DFT results

Task: estimate the DFT-r2SCAN result for monoclinic (P21/c) Hf0.5Zr0.5O2 with Si on 6.25% of the cation sites and Ce on 6.25% of the cation sites (stress-free, one quasi-random Hf14Zr14Si2Ce2O64 cell) (remark: not checked against measurements).
Answer: average high-frequency dielectric constant ε∞ 4.71

Task: estimate the DFT-PBEsol result for anion-site Se-doped P21/c monoclinic HfO2 at 3.12% of anion sites (fully relaxed Hf32O62Se2 supercell) (remark: not checked against measurements).
Answer: average high-frequency dielectric constant ε∞ 5.29

Q: What does DFT-r2SCAN give for monoclinic (P21/c) Hf0.5Zr0.5O2 with Ba on 3.12% of the cation sites and Ta on 6.25% of the cation sites (stress-free, one quasi-random Zr15Hf14Ta2BaO64 cell) (remark: not checked against measurements)?
A: The average high-frequency dielectric constant ε∞ is 4.77.

Q: What does DFT (LDA) give for monoclinic (P21/c) HfO2 with Si on 3.12% of the cation sites and Ce on 3.12% of the cation sites (stress-free, one quasi-random Hf30SiCeO64 cell) (remark: not checked against measurements)?
A: The average high-frequency dielectric constant ε∞ is 5.02.

Q: What does DFT (LDA) give for Hf0.5Zr0.5O2 (polar orthorhombic, No. 29) doped with La on 6.25% of cation sites and Cl on 3.12% of anion sites (zero pressure, one Hf15Zr15La2O62Cl2 SQS) (remark: not checked against measurements)?
A: The average high-frequency dielectric constant ε∞ is 5.38.

Task: estimate the DFT-r2SCAN result for polar orthorhombic (Pca21) ZrO2 with Y on 12.5% of the cation sites, Si on 6.25% of the cation sites and compensating vacancies on 3.12% of the O sites (stress-free, one quasi-random Zr26Y4Si2O62 cell) (remark: not checked against measurements).
Answer: average high-frequency dielectric constant ε∞ 4.73

Task: estimate the DFT-PBEsol result for P42/nmc Hf0.5Zr0.5O2 containing 6.25 cation% Gd, 3.12 cation% Ge and compensating vacancies on 1.56% of O sites (zero pressure, one Zr15Hf14Gd2GeO63 SQS) (remark: not checked against measurements).
Answer: average high-frequency dielectric constant ε∞ 5.29

Q: What does r2SCAN+rVV10 give for scandium and molybdenum co-doped tetragonal-phase HfO2 (P42/nmc), at 6.25% and 3.12% of cation sites, respectively (zero pressure, one Hf29Sc2MoO64 SQS) (remark: not checked against measurements)?
A: The average high-frequency dielectric constant ε∞ is 4.84.

Task: estimate the DFT-HSE06 result for monoclinic P21/c Hf0.5Zr0.5O2 co-doped with Al (12.5%) and Mo (6.25%) on the cation sublattice (zero pressure, one Hf13Zr13Al4Mo2O64 SQS) (remark: not checked against measurements).
Answer: average high-frequency dielectric constant ε∞ 4.40

Task: estimate the DFT (LDA) result for monoclinic P21/c ZrO2 co-doped with Mg (6.25%) and Mo (6.25%) on the cation sublattice (zero pressure, one Zr28Mg2Mo2O64 SQS) (remark: not checked against measurements).
Answer: average high-frequency dielectric constant ε∞ 5.52

Q: What does DFT-HSE06 give for polar orthorhombic (Pca21) HfO2 with Tb on 6.25% of the cation sites and compensating vacancies on 1.56% of the O sites (stress-free, one quasi-random Hf30Tb2O63 cell) (remark: not checked against measurements)?
A: The average high-frequency dielectric constant ε∞ is 4.37.

Q: What does r2SCAN+rVV10 give for monoclinic (P21/c) Hf0.75Zr0.25O2 with Mg on 6.25% of the cation sites and compensating vacancies on 3.12% of the O sites (stress-free, one quasi-random Hf23Zr7Mg2O62 cell) (remark: not checked against measurements)?
A: The average high-frequency dielectric constant ε∞ is 4.51.

Q: What does DFT-HSE06 give for tetragonal HfO2 (P42/nmc) with anion-sublattice substitution of 3.12% N and 3.12% H (fully relaxed Hf32O60N2H2 supercell) (remark: not checked against measurements; the tetragonal cell is distorted, and is tetragonal only on average)?
A: The average high-frequency dielectric constant ε∞ is 4.54.

Q: What does DFT-HSE06 give for tetragonal (P42/nmc) HfO2 with Y on 3.12% of the cation sites and H on 1.56% of the anion sites (stress-free, one quasi-random Hf31YO63H cell) (remark: not checked against measurements; the tetragonal cell is distorted, and is tetragonal only on average)?
A: The average high-frequency dielectric constant ε∞ is 4.39.

Q: What does DFT-HSE06 give for tetragonal (P42/nmc) HfO2 with Ca on 6.25% of the cation sites and Nb on 12.5% of the cation sites (stress-free, one quasi-random Hf26Nb4Ca2O64 cell) (remark: not checked against measurements; the tetragonal cell is distorted, and is tetragonal only on average; the cell is held, and may deform if free)?
A: The average high-frequency dielectric constant ε∞ is 4.44.

Task: estimate the DFT-PBEsol result for Ge-substituted Pca2₁ Hf0.75Zr0.25O2, 6.25% of cation sites (zero pressure, one Hf23Zr7Ge2O64 SQS) (remark: not checked against measurements).
Answer: average high-frequency dielectric constant ε∞ 5.19